Calculated properties

formula	system	method	Hirshfeld partial charge of the reacting H at the TS [e]	highest occupied orbital energy E<sub>HOMO</sub> of the reacted slab (vacuum level at zero, any gaseous product desorbed) [eV]	slab ε<sub>LUMO</sub> referenced to the vacuum level (after the step, any evolved gas removed) [eV]	Δμ<sub>⊥</sub> per cell after the step vs. the surface before it (positive outward, any gas product removed) [e Å]
β-Si<sub>3</sub>N<sub>4</sub>(0001) functionalized with 6.0 NH<sub>2</sub> and 6.0 NH per square nanometer	reaction N-Zr(C5H5)(NMe2)2* + N2H4 → N-Zr(C5H5)(NMe2)(NHNH2)* + HNMe2 (co-reactant's ligand exchange; following N-H* + ZrCp(NMe2)3 → N-Zr(C5H5)(NMe2)2* + HNMe2; the grafted Zr is bonded to one NH of the surface), periodic cell with a 1.50 nm² cross section	r2SCAN+rVV10	0.04	-4.27	-1.04	0.06